Simulation summary

- wurtzite ZnO (space group P63mc), F on O's site next to N on O's site, charge 0, atom: Zn with 1 N at 1.88 Å, 2 O at 1.96 Å and 1 F at 2.32 Å, 1.9 Å from the defect: HSE06 ΔSCF on r2SCAN geometries (remark: such values missed their lab check, which had only other elements) change in zinc 2p binding energy from its perfect-crystal value -0.06 eV
- IGZO (space group P2/m), rhenium dopant on a gallium site, Ga and Zn ordered in rows, charge +4, atom: Zn with 4 O at 1.90 to 2.13 Å, 3.4 Å from the defect: r2SCAN ΔSCF (remark: such values missed their lab check, which had only other elements) change in zinc 2p binding energy from its perfect-crystal value 1.60 eV, initial-state contribution to the Zn 2p core-level shift relative to the perfect crystal 1.77 eV, ΔE_B(Zn 2p) due to final-state effects (vs. the pristine host) -0.17 eV
- amorphous In-Ga-Zn-O (In:Ga:Zn = 1:1:2), nearest metal to an H on metal at an O vacancy holding two H (charge 0): HSE06 ΔSCF on r2SCAN geometries (remark: not checked against measurements; a learned potential made the glass; some sites include a lasting rearrangement of the glass) Zn 2p chemical shift with respect to the average Zn 2p binding energy in the defect-free film, highest of 4 sites where that atom is zinc 0.51 eV, Zn 2p ΔBE spread (1σ over the 4 selected sites that are Zn) 0.48 eV
- amorphous In-Ga-Zn oxide (In:Ga:Zn = 2:1:1), Zn atom (with a share of the trapped electrons; neighbours O at 1.94 and 2.07 Å; H at 1.77 Å; nearest metal In at 2.56 Å; 1.47 Å from the defect) at an O vacancy holding one H (charge -1; as H on metal; the missing O was bonded to 2 In and 2 Zn; nearest metals Zn at 1.5 Å, Zn at 2.1 Å, In at 2.5 Å, In at 2.5 Å and In at 2.9 Å): HSE06 ΔSCF on r2SCAN geometries (remark: not checked against measurements; a learned potential made the glass; it may ionize in a larger cell; metals trap two of the electrons, and in HSE06 such forms are almost never as stable as charge +1; includes a lasting rearrangement of the glass; without the cell's charged background, about 0.2 eV higher per unit of positive charge) Zn 2p core-level binding energy shift relative to the Zn average in the defect-free film 0.19 eV
- amorphous In-Ga-Zn-O (In:Ga:Zn = 3:1:1), Zn atom (neighbours O at 1.96, 1.99, 2.01 and 2.38 Å; H at 1.66 Å; nearest metal Ga at 2.94 Å; 1.66 Å from the defect) at an O vacancy holding one H (charge -1; as H on metal; the missing O was bonded to 2 In and 2 Zn; nearest metals Zn at 2.0 Å, In at 2.3 Å, In at 2.4 Å, Ga at 2.5 Å and Zn at 2.6 Å): HSE06 ΔSCF on r2SCAN geometries (remark: not checked against measurements; a learned potential made the glass; it may ionize in a larger cell; metals trap two of the electrons, and in HSE06 such forms are almost never as stable as charge +1; without the cell's charged background, about 0.2 eV higher per unit of positive charge) Zn 2p core-level binding energy shift relative to the Zn average in the defect-free film -0.08 eV
- amorphous In-Ga-Zn-O (In:Ga:Zn = 4:1:1), Zn atom (neighbours O at 1.89, 1.99 and 2.11 Å; H at 1.66 Å; nearest metal Ga at 2.74 Å; 1.66 Å from the defect) at interstitial H (charge -1; as H on metal; nearest metals Zn at 1.7 Å, In at 2.1 Å, Ga at 2.2 Å, In at 3.2 Å and In at 3.7 Å): HSE06 ΔSCF on r2SCAN geometries (remark: not checked against measurements; a learned potential made the glass; usually not the lowest form at this charge; includes a lasting rearrangement of the glass; without the cell's charged background, about 0.2 eV higher per unit of positive charge) Zn 2p core-level binding energy shift relative to the Zn average in the defect-free film 0.11 eV
- amorphous Al2O3 on an amorphous InGaZn4O7 substrate, Zn atom (bonded to 4 O at 1.90 to 2.16 Å and 1 Zn at 2.69 Å; 4.4 Å from the defect's centre; 4.4 Å into the amorphous InGaZn4O7 from the interface) at C on O's site with added H (charge +4; spin moment 1 μB; 1.6 Å into the amorphous InGaZn4O7 from the interface) in a stack: HSE06 ΔSCF (remark: atoms' shifts narrowly missed their lab check; one small model of the interface; the mean of any spin-split line; includes a wider rearrangement of the stack; a lower structure may be missing) ΔE_B(Zn 2p) relative to the same atom in the defect-free system 1.38 eV
- amorphous In-Zn oxide (In:Zn = 2:1), Zn atom (neighbours O at 2.05, 2.11, 2.13, 2.13 and 2.15 Å; nearest metal In at 2.92 Å; 2.95 Å from the defect) at interstitial H (charge +1; as a hydroxyl; nearest metals Zn at 2.7 Å, In at 2.7 Å, In at 2.9 Å, Zn at 3.0 Å and In at 3.2 Å): LAK ΔSCF on r2SCAN geometries (remark: not checked against measurements; a learned potential made the glass; without the cell's charged background, about 0.2 eV higher per unit of positive charge) Zn 2p core-level binding energy shift relative to the Zn average in the defect-free film 0.26 eV
- rutile stannic oxide, defect pair of an antimony dopant on a tin site and a zinc dopant on a tin site, charge -1, atom: Zn with 6 O at 2.07 to 2.18 Å, part of the defect: HSE06 ΔSCF on r2SCAN geometries (remark: such values missed their lab check, which had only other elements) Zn 2p core-level shift with respect to Zn_Sn in the -2 charge state 0.56 eV
- alpha-aluminum oxide (space group R-3c), defect pair of a zinc dopant on an aluminum site and the oxygen vacancy, charge -1, atom: Zn with 4 O at 2.03 to 2.35 Å and 2 Al at 2.58 to 2.61 Å, part of the defect: HSE06 ΔSCF on r2SCAN geometries (remark: such values missed their lab check, which had only other elements) Zn 2p core-level shift with respect to Zn_Al in the -1 charge state 0.28 eV
- amorphous In-Ga-Zn oxide (In:Ga:Zn = 1:1:4), Zn atom (neighbours O at 1.93, 1.94 and 2.12 Å; H at 1.64 Å; nearest metal Zn at 2.90 Å; 1.64 Å from the defect) at an O vacancy holding one H (charge +1; as H on metal; the missing O was bonded to 4 Zn; nearest metals Zn at 2.1 Å, Zn at 2.3 Å, Zn at 2.4 Å, Zn at 2.6 Å and Zn at 3.3 Å): LAK ΔSCF on r2SCAN geometries (remark: not checked against measurements; a learned potential made the glass; includes a lasting rearrangement of the glass; without the cell's charged background, about 0.2 eV higher per unit of positive charge) Zn 2p core-level binding energy shift relative to the Zn average in the defect-free film 0.36 eV
- amorphous In-Ga-Zn-O (In:Ga:Zn = 5:1:3), Zn atom (with a share of the trapped electrons; neighbours O at 2.00, 2.05 and 2.46 Å; nearest metal Zn at 2.51 Å; 1.84 Å from the defect) at an O vacancy (charge 0; the missing O was bonded to 2 In and 2 Zn; nearest metals Zn at 1.7 Å, Zn at 1.8 Å, In at 2.4 Å, In at 2.7 Å and Zn at 2.7 Å): HSE06 ΔSCF on r2SCAN geometries (remark: not checked against measurements; a learned potential made the glass) Zn 2p core-level binding energy shift relative to the Zn average in the defect-free film 0.14 eV
- amorphous In-Ga-Zn-O (In:Ga:Zn = 2:1:2), metal atom (of those within 4 Å) whose 1s level changes most at an O vacancy (charge +2): HSE06 ΔSCF on r2SCAN geometries (remark: not checked against measurements; a learned potential made the glass; without the cell's charged background, about 0.2 eV higher per unit of positive charge; some sites include a lasting rearrangement of the glass) lowest shift in Zn 2p core-electron binding energy (ΔCEBE) among 5 zinc sites, measured from the zinc mean in the defect-free film -0.96 eV, Zn 2p chemical shift with respect to the average Zn 2p binding energy in the defect-free film, highest of 5 sites where that atom is zinc 0.52 eV
- amorphous In-Ga-Zn-O (In:Ga:Zn = 3:1:2), Zn atom (neighbours O at 1.95, 1.99, 2.00, 2.07 and 2.46 Å; nearest metal Ga at 2.94 Å; 2.47 Å from the defect) at interstitial H (charge +1; as a hydroxyl; nearest metals Zn at 2.5 Å, Ga at 2.5 Å, In at 2.6 Å, In at 2.8 Å and In at 2.9 Å): HSE06 ΔSCF on r2SCAN geometries (remark: not checked against measurements; a learned potential made the glass; without the cell's charged background, about 0.2 eV higher per unit of positive charge) Zn 2p core-level binding energy shift relative to the Zn average in the defect-free film 0.39 eV
- amorphous Al2O3 on an amorphous InGa3Zn2O8 substrate, Zn atom (bonded to 5 O at 1.90 to 2.12 Å; 3.6 Å into the amorphous InGa3Zn2O8 from the interface) in a stack: r2SCAN ΔSCF on HSE06 geometries (remark: atoms' shifts narrowly missed their lab check; one small model of the interface) Zn 2p chemical shift from the average binding energy in the bulk-like region of the amorphous InGa3Zn2O8 0.05 eV
- non-crystalline In-Zn oxide of metal composition In:Zn = 1:1, Zn atom (neighbours O at 1.88, 1.92 and 1.95 Å; H at 1.67 Å; nearest metal Zn at 2.96 Å; 1.67 Å from the defect) at interstitial H (charge -1; as H on metal; nearest metals Zn at 1.7 Å, In at 1.8 Å, In at 3.1 Å, Zn at 3.1 Å and In at 3.3 Å): LAK ΔSCF on r2SCAN geometries (remark: not checked against measurements; a learned potential made the glass; usually not the lowest form at this charge; includes a lasting rearrangement of the glass; without the cell's charged background, about 0.2 eV higher per unit of positive charge) Zn 2p core-level binding energy shift relative to the Zn average in the defect-free film -0.32 eV
- amorphous In-Ga-Zn-O (In:Ga:Zn = 4:2:3), Zn atom (neighbours O at 1.98, 2.00 and 2.12 Å; H at 1.62 Å; nearest metal In at 3.02 Å; 1.62 Å from the defect) at an O vacancy holding one H (charge +1; as H on metal; the missing O was bonded to 3 In and 1 Zn; nearest metals In at 1.9 Å, Zn at 2.0 Å, In at 2.5 Å, In at 3.1 Å and Zn at 3.5 Å): r2SCAN ΔSCF (remark: not checked against measurements; a learned potential made the glass; without the cell's charged background, about 0.2 eV higher per unit of positive charge) Zn 2p core-level binding energy shift relative to the Zn average in the defect-free film 0.48 eV
- non-crystalline In-Zn oxide of metal composition In:Zn = 1:2, Zn atom (neighbours O at 1.88, 1.90 and 1.90 Å; nearest metal Zn at 2.83 Å; 2.55 Å from the defect) at an O vacancy (charge +2; the missing O was bonded to 3 In and 1 Zn; nearest metals In at 2.3 Å, Zn at 2.5 Å, In at 2.7 Å, In at 3.2 Å and In at 3.3 Å): r2SCAN ΔSCF (remark: not checked against measurements; a learned potential made the glass; without the cell's charged background, about 0.2 eV higher per unit of positive charge) Zn 2p core-level binding energy shift relative to the Zn average in the defect-free film 0.59 eV
- amorphous In-Ga-Zn-O (In:Ga:Zn = 5:1:6), Zn atom (neighbours O at 1.94, 1.96, 1.98 and 2.06 Å; nearest metal Zn at 2.92 Å; 2.43 Å from the defect) at interstitial H (charge +1; as a hydroxyl; nearest metals Zn at 2.4 Å, Zn at 2.5 Å, In at 2.5 Å, Zn at 2.5 Å and Ga at 2.6 Å): LAK ΔSCF on r2SCAN geometries (remark: not checked against measurements; a learned potential made the glass; without the cell's charged background, about 0.2 eV higher per unit of positive charge) Zn 2p core-level binding energy shift relative to the Zn average in the defect-free film 0.40 eV
- non-crystalline Ga-Zn oxide of metal composition Ga:Zn = 2:1, Zn atom (neighbours O at 1.99, 2.02, 2.03, 2.16 and 2.16 Å; nearest metal Ga at 3.02 Å), quenched structure 1, no defects: LAK ΔSCF on r2SCAN geometries (remark: not checked against measurements; a learned potential made the glass) Zn 2p core-level binding energy shift relative to the Zn average in the defect-free film -0.04 eV
- amorphous In-Ga-Zn-O (In:Ga:Zn = 1:3:6), Zn atom (with a share of the trapped electrons; neighbours O at 1.93, 2.05 and 2.06 Å; nearest metal Zn at 2.50 Å; 3.02 Å from the defect) at interstitial H (charge -1; as a hydroxyl; nearest metals Ga at 2.3 Å, Zn at 2.4 Å, Zn at 2.5 Å, Zn at 2.6 Å and Zn at 2.6 Å): HSE06 ΔSCF on r2SCAN geometries (remark: not checked against measurements; a learned potential made the glass; metals trap two of the electrons, and in HSE06 such forms are almost never as stable as charge +1; includes a lasting rearrangement of the glass; without the cell's charged background, about 0.2 eV higher per unit of positive charge) Zn 2p core-level binding energy shift relative to the Zn average in the defect-free film 0.04 eV
- amorphous Ga-Zn oxide (Ga:Zn = 1:2), Zn atom (neighbours O at 1.92, 1.92 and 2.05 Å; H at 1.63 Å; nearest metal Zn at 2.60 Å; 1.63 Å from the defect) at an O vacancy holding one H (charge -1; as H on metal; the missing O was bonded to 4 Zn; nearest metals Zn at 1.6 Å, Zn at 1.8 Å, Zn at 1.9 Å, Zn at 2.1 Å and Zn at 2.9 Å): r2SCAN ΔSCF (remark: not checked against measurements; a learned potential made the glass; it may ionize in a larger cell; metals trap two of the electrons, and in HSE06 such forms are almost never as stable as charge +1; without the cell's charged background, about 0.2 eV higher per unit of positive charge) Zn 2p core-level binding energy shift relative to the Zn average in the defect-free film -0.12 eV
- non-crystalline In-Zn oxide of metal composition In:Zn = 1:3, Zn atom (neighbours O at 2.00, 2.01 and 2.02 Å; H at 1.67 Å; nearest metal Zn at 2.80 Å; 1.67 Å from the defect) at interstitial H (charge -1; as H on metal; nearest metals Zn at 1.7 Å, Zn at 1.7 Å, Zn at 2.5 Å, Zn at 2.7 Å and Zn at 2.8 Å): r2SCAN ΔSCF (remark: not checked against measurements; a learned potential made the glass; usually not the lowest form at this charge; without the cell's charged background, about 0.2 eV higher per unit of positive charge) Zn 2p core-level binding energy shift relative to the Zn average in the defect-free film 0.01 eV
- amorphous In-Ga-Zn-O (In:Ga:Zn = 2:1:3), Zn atom (neighbours O at 2.00, 2.01 and 2.08 Å; H at 1.58 Å; nearest metal Zn at 3.08 Å; 1.58 Å from the defect) at interstitial H (charge -1; as H on metal; nearest metals Zn at 1.6 Å, Zn at 1.9 Å, Zn at 2.8 Å, Zn at 3.0 Å and In at 3.1 Å): r2SCAN ΔSCF (remark: not checked against measurements; a learned potential made the glass; the structure isn't a minimum in HSE06; usually not the lowest form at this charge; without the cell's charged background, about 0.2 eV higher per unit of positive charge) Zn 2p core-level binding energy shift relative to the Zn average in the defect-free film 0.64 eV
- amorphous HfO2 on amorphous In3GaZn2O8, Zn atom (bonded to 3 O at 1.91 to 2.01 Å and 1 N at 2.07 Å; bonded to the added N; 1.4 Å into the amorphous In3GaZn2O8 from the interface) at N on O's site with added H (charge 0; 2.4 Å into the amorphous In3GaZn2O8 from the interface) in a stack: PBEsol ΔSCF on HSE06 geometries (remark: atoms' shifts narrowly missed their lab check; one small model of the interface; a lower structure may be missing) ΔE_B(Zn 2p) relative to the same atom in the defect-free system 0.15 eV, initial-state contribution to the Zn 2p core-level shift relative to the same atom without the defect 0.33 eV, contribution of final-state screening to the zinc 2p XPS shift compared with the same atom without the defect -0.18 eV